Calculated properties

compound, symmetry, theory, average distance d_avg from Cl to the 7 nearest atoms [Å]
Na2HOCl, "P21/m, monoclinic", DFT (r2SCAN), 2.788